DFT results

[r²SCAN + SOC] dolomite-type SrSnB2O6, holes in the valence band: Seebeck coefficient at 900 K (doping 1e+18 per cm³) = 869 μV/K, Seebeck coefficient at 900 K (doping 1e+19 per cm³) = 671 μV/K, Seebeck coefficient at 900 K (doping 1e+20 per cm³) = 473 μV/K, Seebeck coefficient at 900 K (doping 1e+21 per cm³) = 276 μV/K